- Cs2NaLiZn2Se4 (C222, No. 21): optB88-vdW directional harmonic mean hole mass ⟨1/mh*⟩⁻¹ 0.596 m_0